Computed values

F interstitial in amorphous In-Zn-O (In:Zn = 1:1), at a site where it rests at charge -1 as a fluoride ion, with F bonded to Zn at 2.18 Å, In at 2.22 Å, In at 2.36 Å, In at 2.46 Å, Fermi level at the conduction band minimum, against ½F2 / r²SCAN (remark: a learned potential made the glass; not checked against measurements; one site in one model) / formation energy (charge -1) -3.16 eV
the reaction SiN* → N* + Si* on Al-terminated Al3Ta(110) / harmonic transition-state theory on RPBE//rev-vdW-DF2 / log10 of the forward rate constant in s⁻¹ (200 °C) 4.0 / log10 of the forward rate constant in s⁻¹ (300 °C) 5.5 / log10 of the forward rate constant in s⁻¹ (400 °C) 6.6
(Be, Si)-codoped w-AlN with Be on 4.17% and Si on 4.17% of cation sites, zero pressure, one Al44Be2Si2N48 SQS / r2SCAN+rVV10 / mean Born effective charge of N (perpendicular to c) -2.52 e / mean Born effective charge of N (along c) -2.68 e
gas-phase reaction La(SiH3)Cl2 → LaCl2 + SiH3 / PBE0-D3(BJ) / La-Si distance to the leaving ligand in the reactant 3.032 Å / total Wiberg-Mayer bond order to the leaving ligand 0.85 / relaxed force constant of the bond that breaks 75 N/m / Bader charge on the leaving ligand in the reactant -0.58 e / electronic dissociation energy to unrelaxed fragments 241 kJ/mol
amorphous In-Ga-Zn oxide (In:Ga:Zn = 1:2:1), In atom (neighbours O at 2.07, 2.08, 2.12, 2.14 and 2.18 Å; nearest metal Zn at 2.87 Å; 5.19 Å from the defect) at an O vacancy holding one H (charge 0; as H on metal; the missing O was bonded to 1 In and 2 Ga; nearest metals Ga at 1.9 Å, In at 2.6 Å, Ga at 2.7 Å, In at 3.0 Å and In at 3.6 Å) / HSE06 on r2SCAN geometries (remark: not checked against measurements; a learned potential made the glass; this method's Ga and In couplings were 30 to 70% too small in two measured radicals; the isotropic part lacks core polarization; this form is never the stable one in HSE06) / isotropic ¹¹⁵In hyperfine coupling 44.1 MHz / principal ¹¹⁵In hyperfine value (smallest in size) 38.1 MHz / principal ¹¹⁵In hyperfine value (middle in size) 39.3 MHz / principal ¹¹⁵In hyperfine value (largest in size) 55.0 MHz
silicon vacancy close to the Si(001)/HfO2 interface, 8.5 Å inside the Si from Si/HfO2 interface 1 (top (001) face of Si), site with 4 bonds to Si / HISS (remark: one site in one model; the same calculation in HSE06 missed its lab check) / transition level above valence band of Si (+1/0) 0.63 eV
V_O near the a-SiO2/a-InGaZnO4 interface, within non-crystalline InGaZnO4, 6.3 Å from interface no. 2 / r²SCAN (remark: one site in one model; one charge is only metastable; the glass itself may hold the carrier; an unsure charge correction; a lower structure may be missing; the same calculation in HSE06 missed its lab check) / transition level above valence band of amorphous InGaZnO4 (+2/0) 2.16 eV
amorphous InGaZnO4 (cooled at 270 K/ps), Zn atom (bonded to 5 O at 1.94 to 2.37 Å), defect-free, quenched sample 4 / HSE06 on r2SCAN geometries (remark: such values missed their lab check; a learned potential made the glass) / quadrupole coupling C_Q of ⁶⁷Zn 34.2 MHz
Bi-doped 4H-SiC (P6₃mc, 1.0×10²¹ cm⁻³, 2.08% of C sites substituted), neutral dopants periodically arranged on hexagonal sites (4 Si neighbors, symmetry 3m), undoped lattice constants from r2SCAN, SOC omitted / LAK on r2SCAN geometries (remark: not checked against measurements; another form is close in energy, and other methods may prefer it; its carriers are neither clearly free nor bound; the valence band edge is ill-defined) / theoretical mean energy of the impurity band in the gap (above the valence band edge) 0.27 eV / theoretical bottom of the impurity band in the gap (above the valence band edge) 0.04 eV / theoretical top of the impurity band in the gap (above the valence band edge) 0.48 eV / filling of the impurity band in the gap 100 % / share on Bi of the impurity band in the gap 28 % / share on Bi's neighbors of the impurity band in the gap 14 %
homogeneous gas reaction in which CuCl oxidatively adds H2 to afford CuH2Cl / ωB97X-D3(BJ) / Hirshfeld charge on the Cu in the first reactant 0.42 e / H-H distance (reacting bond in the second reactant) 0.76 Å / H-H Mayer bond order (reacting bond in the second reactant) 1.00
Mo(111) surface reaction CpH_ads → Cp_ads + H_ads / RPBE//rev-vdW-DF2 (remark: not checked against measurements) / reaction energy (each species adsorbed separately) -0.80 eV
aluminum in place of an nickel atom in amorphous Ni50Zr50, mean value over the sites sampled / RPBE on r2SCAN geometries (remark: the same calculation in r2SCAN missed its lab check; a learned potential made the glass; some hops differ from the host atom's; only 2 sites gave a value; sites were chosen for an easy hop of the host's atom) / activation energy of the vacancy hop relative to Ni's own (barrier difference less binding) -0.14 eV
polar orthorhombic Pca21 phase of ZrO2 in which strontium replaces 6.25% of the cations, filling consecutive cation planes normal to c one at a time, and 3.12% of the oxygen atoms are removed for charge balance, mechanically free Zr30Sr2O62 cell, single-domain switching by way of Pbcm, oxygen traversing the cation layers / GGA-PBEsol (remark: not checked against measurements) / switching barrier 132.2 meV per formula unit / energy of the reversed state relative to the start, with the dopants left in place -0.1 meV per formula unit / spontaneous polarization (half the charge switched along c) 60.6 μC/cm²
gas-phase dissociation 4-MeC6H4NH2 → C6H6N (SMILES Nc1cc[c]cc1) + CH3, parent molecule: 4-methylaniline / r2SCAN-D4//ωB97X-D3(BJ) (remark: not checked against measurements) / bond dissociation energy at 0 K 4.06 eV
RuAl (Pm-3m), free-standing 1.47 nm diameter [100] nanowire, 38 atoms per repeat, as Al19Ru19 / r²SCAN (remark: magnetic here, unlike the bulk, perhaps spuriously) / mean change in bond length on relaxing from the ideal cut -1.0 % / largest distance between nuclei across the wire 13.8 Å
R-stacked bilayer H-MoTe2 along the AbA BcB → AbA CaC sliding path, strain: -4% biaxial, stacking order: bottom → top, anions: uppercase / rev-vdW-DF2 (remark: not checked against measurements; sensitive to the choice of valence shells) / interlayer binding energy 23.26 meV/Å² / sliding barrier 17.98 meV per unit cell / sliding barrier per area 1.815 meV/Å² / peak interlayer shear stress 470 MPa
B-Ta2O5 (C2/c), interstitial C / r²SCAN / Bader charge of the C atom (defect charge +4) 2.39 e / Bader charge of the C atom (defect charge 0) 0.27 e / Bader charge of the C atom (defect charge -2) -0.66 e
gas-phase dissociative ionization e⁻ + BCl2(OEt) → BCl(OEt) + Cl⁺ + 2 e⁻ / CCSD(T)//ωB97X-D3(BJ) (remark: not checked against measurements) / thermochemical threshold energy at 0 K 18.03 eV
(110)-oriented TiO2/SiO2 superlattice in the rutile structure, 1 and 1 cation planes in turn, stress-free, space group Pmm2, the ideal rutile cell's axes a ≤ b, single domain at 0 K and fixed strain / r2SCAN+rVV10 with PBEsol's Born charges and ε∞ (remark: this method missed its lab check; the cell is polar, so this may be a frozen ferroelectric's response; undoped rutile TiO2 comes out much too soft) / lowest principal static permittivity 24.9 / middle principal static permittivity 45.7 / highest principal static permittivity 50.6
loss of OH from gas-phase IrO2(OH)2⁺ to form IrO2(OH)⁺ / ωB97M-V//ωB97X-D3(BJ) (remark: not checked against measurements; unsure, as CCSD(T) disagrees) / dissociation energy at 0 K 2.40 eV
α-GaN, zinc incorporated on the gallium sublattice, ground-state configuration in each charge state / r²SCAN (remark: not checked against measurements) / relaxation volume (charge 0) 1.2 Å³ / slope of the formation energy with tensile biaxial strain in the (001) plane (charge 0) 8 meV/% / slope of the formation energy with tensile strain under uniaxial stress along [100] (charge 0, minimum over orientations) -34 meV/% / slope of the formation energy with tensile strain under uniaxial stress along [100] (charge 0, maximum over orientations) 21 meV/%
gas-phase ion-pair dissociation e⁻ + ScI2 → ScI⁺ + I⁻ + e⁻ / CCSD(T)//ωB97X-D3(BJ) (remark: not checked against measurements) / thermochemical threshold energy at 0 K 7.15 eV
bare Ru(0001) slab, reaction Ru(EtCp)(NC4H4) → C11H12NRu* + H* (by C-H scission; Ru(EtCp)(NC4H4) = (ethylcyclopentadienyl)(pyrrolyl)ruthenium) at a full inhibitor layer of bis(dimethylamino)dimethylsilane (bound by SiMe2(NMe2)2 → SiC6H17N2* + ½ H2; 1.9 per nm²), 1.57 nm² slab cell, gas phase at 10 Pa / transition-state theory on optB88-vdW//r2SCAN+rVV10 (remark: not checked against measurements; an unconfirmed saddle; with estimated vibrations) / Arrhenius activation energy of the reaction from the adsorbed state (250 °C) 1.46 eV / log10 of the rate constant of the reaction from the adsorbed state in s⁻¹ (250 °C) -1.5 / log10 of the reverse rate constant in s⁻¹ (250 °C) 8.5 / log10 of the reaction probability per collision (250 °C) -11.9
hydroxylated monoclinic ZrO2(-111), with 4.5 bridging OH per nm², reaction O-H* + HfCl4 → O-HfCl3* + HCl at a full inhibitor layer of butanethiol (bound by BuSH + OH* → C4H9S* + H2O; 3.0 per nm²), 1.33 nm² cell / rev-vdW-DF2//r2SCAN+rVV10 (remark: not checked against measurements) / reaction energy (from the separated reactants to the separated products) -0.77 eV
aqueous [As(C6H4O2)(OH)] complex, trigonal pyramidal, singlet, ligand bound by 2 phenolic O; ligand, in any protonation state: catecholate / ωB97M-V/SMD//B3LYP-D4 with no outer waters / intrinsic atomic orbital charge on As 1.41 e / intrinsic atomic orbital charge on the catecholate ligand -0.98 e / intrinsic atomic orbital charge on the hydroxide ligand -0.43 e / intrinsic atomic orbital charge on the most positive H 0.417 e
amorphous SiO2 with 4.1 OH per nm², reaction [C2H3O2]* + MoCl5 → Cl* + [C2H3O2]MoCl4 at a full inhibitor layer of acetic acid (bound by AcOH + OH* → C2H3O2* + H2O; 3.4 per nm²), less one molecule per cell,, 1.45 nm² cell, gas at 10 Pa / transition-state theory on optB88-vdW//r2SCAN+rVV10 (remark: not checked against measurements; an unconfirmed saddle; one patch of a glass that a learned potential made; the slab has a lower form; with estimated vibrations) / log10 of the net rate per site in s⁻¹, ignoring competing reactions (250 °C) -4.6 / log10 of the net rate per site in s⁻¹, ignoring competing reactions (400 °C) -3.7 / log10 of the net rate per site in s⁻¹, ignoring competing reactions (550 °C) -3.2
amorphous HfO2 with 6.7 OH/nm², reaction O-H* + Ru(dmpd)2 → O-Ru(dmpd)* + Hdmpd (Ru(dmpd)2 = bis(2,4-dimethylpentadienyl)ruthenium), 1.19 nm² slab cell, gas phase at 10 Pa / transition-state theory on HSE06-D3(BJ)//r2SCAN+rVV10 (remark: r2SCAN+rVV10 missed its lab check on sticking probabilities; an approximate top, which may be no true saddle; one patch of a glass that a learned potential made; the saddle may be that of another motion) / Arrhenius activation energy of the reaction from the adsorbed state (250 °C) 1.68 eV / log10 of the rate constant of the reaction from the adsorbed state in s⁻¹ (250 °C) -3.7 / log10 of the reverse rate constant in s⁻¹ (250 °C) 9.8 / log10 of the reaction probability per collision (250 °C) -6.1
TiSi2(001) (Strukturbericht C54, clean surface), W atom (in F4W; bonded to 4 F, and to 2 Si of the surface) of reacted WF6 (split into F4W (on Si and Ti), F (on Si and Ti) and F (on Ti)), surface concentration Γ = 0.64 nm⁻² / RPBE ΔSCF on r2SCAN+rVV10 geometries (remark: not checked against measurements; the thin slab distorts; the surface is metastable, as it has a lower form; other products may be lower; less sure for a transition metal in a compound) / core-level W 4f7/2 binding-energy shift (relative to W bonded to 6 F in gaseous WF6, after adding the adsorbate-free surface's work function) -8.72 eV
the gas-phase dissociative ionization e⁻ + RhOF → RhF⁺ + O + 2 e⁻ / CCSD(T)//ωB97X-D3(BJ) (remark: not checked against measurements; some of this molecule's thresholds have a large triples correction) / thermochemical threshold energy at 0 K 13.40 eV
the gas-phase dissociative ionization e⁻ + PhCOOH → C7H5O2⁺ (SMILES [O]C(=O)c1ccccc1) (rearranged) + H + 2 e⁻, parent molecule: benzoic acid / r2SCAN-D4//ωB97X-D3(BJ) / thermochemical threshold energy at 0 K 11.95 eV
the aqueous cleavage of the Si-O bond of Si(OH)3-OPO(OH)2 (a cluster model of phosphosilicate glass) by HF with H3O⁺, 3 further explicit waters, etchant at 1 mol/L, its parts already together, associative path / ωB97M-V/SMD//B3LYP-D4 (remark: this method missed its lab check) / Gibbs energy barrier at 25 °C (largest rise from the reactants or any minimum reached first) 31.8 kJ/mol / log10 of the Eyring rate per bond in s⁻¹ (25 °C, 1 mol/L of preassociated etchant) 7.2
Si2ON2 (Cmc21), Ni on Si's site, with the pure elements as reservoirs / r2SCAN with HSE06 band edges (remark: not checked against measurements) / formation energy with Fermi level in mid gap 5.49 eV / most stable charge with Fermi level in mid gap -1 e